[harmonic transition-state theory on r2SCAN+rVV10//rev-vdW-DF2] BO* dissociation to B* and O* on γ-TiAl(110) with Al termination (remark: the same calculation in rev-vdW-DF2 missed its lab check on barriers; the slab's lower magnetic state isn't used): log₁₀ of the forward rate constant kf (s⁻¹) at 200 °C = 2.5, log₁₀ of the forward rate constant kf (s⁻¹) at 300 °C = 4.2, log₁₀ of the forward rate constant kf (s⁻¹) at 400 °C = 5.5, log10 kb (s⁻¹ per site, unit coverages) at 300 °C = 1.5
[harmonic transition-state theory on r2SCAN+rVV10//rev-vdW-DF2] the reaction NH2* + O* → NH* + OH* on Ir(211) (remark: the same calculation in rev-vdW-DF2 missed its lab check on barriers; the barrier may be too low, as DFT didn't follow the whole path; a much lower path may exist): log10 of the forward rate constant in site⁻¹ s⁻¹ at 200 °C and unit coverages = -5.7, log10 of the forward rate constant in site⁻¹ s⁻¹ at 300 °C and unit coverages = -2.5, log10 of the forward rate constant in site⁻¹ s⁻¹ at 400 °C and unit coverages = -0.2, log10 kb (s⁻¹ per site, unit coverages) at 300 °C = 0.1
[harmonic transition-state theory on RPBE//rev-vdW-DF2] reaction Mo((CH3)3CN)2(HN(CH3)2)N* → Mo((CH3)3CN)2N* + HN(CH3)2* on Mo/N-terminated β-Mo2N(001) (remark: the program warned about an electronic state): log₁₀ of the forward rate constant kf (s⁻¹) at 200 °C = 8.1, log₁₀ of the forward rate constant kf (s⁻¹) at 300 °C = 8.8, log₁₀ of the forward rate constant kf (s⁻¹) at 400 °C = 9.3, log10 kb (s⁻¹ per site, unit coverages) at 300 °C = 1.4
[harmonic transition-state theory on r2SCAN+rVV10//rev-vdW-DF2] conversion of adsorbed Co(CH3)Cl and adsorbed hydrogen into adsorbed CoCl and adsorbed CH4 on Co(0001) (remark: the same calculation in rev-vdW-DF2 missed its lab check on barriers; the saddle is only one stage's, and another may be higher; DFT didn't follow the whole path): log10 of the forward rate constant in site⁻¹ s⁻¹ at 200 °C and unit coverages = 4.0, log10 of the forward rate constant in site⁻¹ s⁻¹ at 300 °C and unit coverages = 5.8, log10 of the forward rate constant in site⁻¹ s⁻¹ at 400 °C and unit coverages = 7.0, log10 kb (s⁻¹ per site, unit coverages) at 300 °C = 5.0
[harmonic transition-state theory on r2SCAN+rVV10//rev-vdW-DF2] Mo(C6H6)* → Mo* + C6H6* on the Mo(110) surface (remark: the same calculation in rev-vdW-DF2 missed its lab check on barriers): log₁₀ of the forward rate constant kf (s⁻¹) at 200 °C = 8.1, log₁₀ of the forward rate constant kf (s⁻¹) at 300 °C = 9.0, log₁₀ of the forward rate constant kf (s⁻¹) at 400 °C = 9.6, log10 kb (s⁻¹ per site, unit coverages) at 300 °C = 8.9
[harmonic transition-state theory on rev-vdW-DF2] RhH(CO)4* fragmentation step giving RhH(CO)3* + CO* on an Rh(111) slab (remark: this method missed its lab check on barriers; a bond is so stretched that an adsorbate may be little more than its pieces; the barrier may be far too high, as the path may not begin at the reactant's lowest pose; it probably has a faster way to split): log₁₀ of the forward rate constant kf (s⁻¹) at 200 °C = 8.8, log₁₀ of the forward rate constant kf (s⁻¹) at 300 °C = 9.4, log₁₀ of the forward rate constant kf (s⁻¹) at 400 °C = 9.9
[harmonic transition-state theory on RPBE//rev-vdW-DF2] reaction Al(C2H5)2(Cp)* → Al(C2H5)(Cp)* + C2H5* on Al-terminated Al3Ti(110) (remark: the barrier may be far too high, as the path may not begin at the reactant's lowest pose; the saddle is mainly another motion than the bond's breaking; the reactant is unbound in this method, so this means little): log₁₀ of the forward rate constant kf (s⁻¹) at 200 °C = 9.3, log₁₀ of the forward rate constant kf (s⁻¹) at 300 °C = 10.0, log₁₀ of the forward rate constant kf (s⁻¹) at 400 °C = 10.5
[harmonic transition-state theory on RPBE//rev-vdW-DF2] CH2CHCH2* → CH2CHCH* + H* on Ni/Si-terminated NiSi(111) (remark: the barrier may be too low, as DFT didn't follow the whole path): log₁₀ of the forward rate constant kf (s⁻¹) at 200 °C = 0.3, log₁₀ of the forward rate constant kf (s⁻¹) at 300 °C = 2.6, log₁₀ of the forward rate constant kf (s⁻¹) at 400 °C = 4.2, log10 kb (s⁻¹ per site, unit coverages) at 300 °C = 4.3
[harmonic transition-state theory on RPBE//rev-vdW-DF2] reaction Ru(chd)(CO)3* + O* → Ru(cyclo[CH2CHCHCHCHCH])(CO)3* + OH* on Ru(10-11), chd: 1,3-cyclohexadiene (remark: a lower path, on which other bonds change too, may exist): log10 of the forward rate constant in site⁻¹ s⁻¹ at 200 °C and unit coverages = -4.4, log10 of the forward rate constant in site⁻¹ s⁻¹ at 300 °C and unit coverages = -1.4, log10 of the forward rate constant in site⁻¹ s⁻¹ at 400 °C and unit coverages = 0.7, log10 kb (s⁻¹ per site, unit coverages) at 300 °C = 0.3
[harmonic transition-state theory on RPBE//rev-vdW-DF2] reaction Ta(N(CH3)2)2* + H* → Ta(N(CH3)2)* + HN(CH3)2* on N-terminated ε-TaN(10-11) (remark: the saddle is only one stage's, and another may be higher; DFT didn't follow the whole path): log10 of the forward rate constant in site⁻¹ s⁻¹ at 200 °C and unit coverages = -11.2, log10 of the forward rate constant in site⁻¹ s⁻¹ at 300 °C and unit coverages = -7.0, log10 of the forward rate constant in site⁻¹ s⁻¹ at 400 °C and unit coverages = -4.0, log10 kb (s⁻¹ per site, unit coverages) at 300 °C = -1.5
[harmonic transition-state theory on RPBE//rev-vdW-DF2] elementary step SiHCH2CHCH2* → CH2CHCH2* + SiH* on CoSi(100) with mixed Co/Si termination: log₁₀ of the forward rate constant kf (s⁻¹) at 200 °C = 0.9, log₁₀ of the forward rate constant kf (s⁻¹) at 300 °C = 3.0, log₁₀ of the forward rate constant kf (s⁻¹) at 400 °C = 4.5, log10 kb (s⁻¹ per site, unit coverages) at 300 °C = 5.0
[harmonic transition-state theory on rev-vdW-DF2] the reaction Ti(NH2)CpCl2* + H* → Ti(NH2)CpCl* + HCl* on N/Ti-terminated TiN(100) (remark: this method missed its lab check on barriers; only an estimate, as no saddle converged; a reactant or product has no intact minimum): log10 of the forward rate constant in site⁻¹ s⁻¹ at 200 °C and unit coverages = -14.0, log10 of the forward rate constant in site⁻¹ s⁻¹ at 300 °C and unit coverages = -9.0, log10 of the forward rate constant in site⁻¹ s⁻¹ at 400 °C and unit coverages = -5.5
[harmonic transition-state theory on optB88-vdW//rev-vdW-DF2] the reaction Ni(dmap)2* → Ni(CH3N(CH3)CH2C(CH3)O)(dmap)* + H* on Ni-terminated δ-Ni2Si(100) (axes b < a < c), dmap: 1-dimethylamino-2-propoxide (remark: the same calculation in rev-vdW-DF2 missed its lab check on barriers; the barrier may be too low, as DFT didn't follow the whole path): log₁₀ of the forward rate constant kf (s⁻¹) at 200 °C = 1.3, log₁₀ of the forward rate constant kf (s⁻¹) at 300 °C = 3.3, log₁₀ of the forward rate constant kf (s⁻¹) at 400 °C = 4.8, log10 kb (s⁻¹ per site, unit coverages) at 300 °C = -2.2, log10 γ at 300 °C, γ = reaction probability per gas-surface collision = 0.0
[harmonic transition-state theory on RPBE//rev-vdW-DF2] Al(CH3)2F* → Al(CH3)2* + F* on Al/Ir-terminated IrAl(110): log₁₀ of the forward rate constant kf (s⁻¹) at 200 °C = 0.2, log₁₀ of the forward rate constant kf (s⁻¹) at 300 °C = 2.4, log₁₀ of the forward rate constant kf (s⁻¹) at 400 °C = 4.0, log10 kb (s⁻¹ per site, unit coverages) at 300 °C = 8.8, log10 γ at 300 °C, γ = reaction probability per gas-surface collision = -7.3
[harmonic transition-state theory on RPBE//rev-vdW-DF2] the reaction SiH4* → SiH3* + H* on Si-terminated tetragonal MoSi2(112) precovered with 12.1 O per nm², 1.24 nm² cell (remark: the surface itself rearranges; the layer has a lower arrangement that the search missed; the barrier may be too high, as the path starts above the reactants' lowest state; the layer rearranges into a higher form than its reference, and a lower one may exist; may include a further rebuilding of the surface): log₁₀ of the forward rate constant kf (s⁻¹) at 200 °C = 0.7, log₁₀ of the forward rate constant kf (s⁻¹) at 300 °C = 2.7, log₁₀ of the forward rate constant kf (s⁻¹) at 400 °C = 4.1, log10 kb (s⁻¹ per site, unit coverages) at 300 °C = 5.4
[harmonic transition-state theory on RPBE//rev-vdW-DF2] NH2* → NH* + H* on W(110): log₁₀ of the forward rate constant kf (s⁻¹) at 200 °C = 8.2, log₁₀ of the forward rate constant kf (s⁻¹) at 300 °C = 9.1, log₁₀ of the forward rate constant kf (s⁻¹) at 400 °C = 9.7, log10 kb (s⁻¹ per site, unit coverages) at 300 °C = 0.1
[harmonic transition-state theory on RPBE//rev-vdW-DF2] cyclo[CH2CH2CH2CHCH]* → cyclo[CH2CH2CHCHCH]* + H* on the Si-terminated (10-12) surface of NbSi2 (remark: the barrier may be too low, as DFT didn't follow the whole path): log₁₀ of the forward rate constant kf (s⁻¹) at 200 °C = 4.0, log₁₀ of the forward rate constant kf (s⁻¹) at 300 °C = 5.6, log₁₀ of the forward rate constant kf (s⁻¹) at 400 °C = 6.7, log10 kb (s⁻¹ per site, unit coverages) at 300 °C = 5.7, log10 γ at 300 °C, γ = reaction probability per gas-surface collision = -12.2
[harmonic transition-state theory on rev-vdW-DF2] elementary step *AlH(N(CH3)2) → *Al(N(CH3)2) + *H on the Al/Ni termination of NiAl(110) (remark: this method missed its lab check on barriers): log₁₀ of the forward rate constant kf (s⁻¹) at 200 °C = 11.2, log₁₀ of the forward rate constant kf (s⁻¹) at 300 °C = 11.7, log₁₀ of the forward rate constant kf (s⁻¹) at 400 °C = 12.1, log10 kb (s⁻¹ per site, unit coverages) at 300 °C = 11.2
[harmonic transition-state theory on optB88-vdW//rev-vdW-DF2] elementary step AlH2(CH3O)* + * → AlH(CH3O)* + H* on Al3Ta(110) with Al termination (remark: the same calculation in rev-vdW-DF2 missed its lab check on barriers): log₁₀ of the forward rate constant kf (s⁻¹) at 200 °C = 6.4, log₁₀ of the forward rate constant kf (s⁻¹) at 300 °C = 7.7, log₁₀ of the forward rate constant kf (s⁻¹) at 400 °C = 8.7, log10 γ at 300 °C, γ = reaction probability per gas-surface collision = 0.0
[harmonic transition-state theory on RPBE//rev-vdW-DF2] reaction Ir(acac)* → Ir(CH3C(O)CHC(CH2)O)* + H* on Si-terminated IrSi(011) (axes b < a < c), acac: acetylacetonate: log₁₀ of the forward rate constant kf (s⁻¹) at 200 °C = 4.0, log₁₀ of the forward rate constant kf (s⁻¹) at 300 °C = 5.4, log₁₀ of the forward rate constant kf (s⁻¹) at 400 °C = 6.4, log10 kb (s⁻¹ per site, unit coverages) at 300 °C = 7.0
[harmonic transition-state theory on r2SCAN+rVV10//rev-vdW-DF2] elementary step Al(CH2CHCH2)(CH3)2* → Al(CH2CHCH2)(CH3)* + CH3* on CoAl(110) with mixed Al/Co termination (remark: the same calculation in rev-vdW-DF2 missed its lab check on barriers; a bond is so stretched that an adsorbate may be little more than its pieces; the path may not begin at the reactant's pose; the slab's lower magnetic state isn't used): log₁₀ of the forward rate constant kf (s⁻¹) at 200 °C = 9.7, log₁₀ of the forward rate constant kf (s⁻¹) at 300 °C = 10.0, log₁₀ of the forward rate constant kf (s⁻¹) at 400 °C = 10.3
[harmonic transition-state theory on r2SCAN+rVV10//rev-vdW-DF2] elementary step SiH3I* + * → SiH3* + I* on CoSi2(111) with Si termination (remark: the same calculation in rev-vdW-DF2 missed its lab check on barriers): log₁₀ of the forward rate constant kf (s⁻¹) at 200 °C = 6.5, log₁₀ of the forward rate constant kf (s⁻¹) at 300 °C = 7.4, log₁₀ of the forward rate constant kf (s⁻¹) at 400 °C = 8.1, log10 kb (s⁻¹ per site, unit coverages) at 300 °C = -5.0, log10 γ at 300 °C, γ = reaction probability per gas-surface collision = -5.0
[harmonic transition-state theory on optB88-vdW//rev-vdW-DF2] AlH(CH2CHCH2)* → Al(CH2CHCH2)* + H* on Al/Rh-terminated RhAl(110) (remark: the same calculation in rev-vdW-DF2 missed its lab check on barriers): log₁₀ of the forward rate constant kf (s⁻¹) at 200 °C = 12.9, log₁₀ of the forward rate constant kf (s⁻¹) at 300 °C = 12.9, log₁₀ of the forward rate constant kf (s⁻¹) at 400 °C = 13.0, log10 kb (s⁻¹ per site, unit coverages) at 300 °C = 12.4
[harmonic transition-state theory on rev-vdW-DF2] reaction Al(C2H5)(dmap)* → Al(C2H5)* + dmap* on Al-terminated θ-CuAl2(001), dmap: 1-dimethylamino-2-propoxide (remark: this method missed its lab check on barriers; DFT didn't follow the whole path): log₁₀ of the forward rate constant kf (s⁻¹) at 200 °C = 2.4, log₁₀ of the forward rate constant kf (s⁻¹) at 300 °C = 4.2, log₁₀ of the forward rate constant kf (s⁻¹) at 400 °C = 5.5, log10 kb (s⁻¹ per site, unit coverages) at 300 °C = 5.3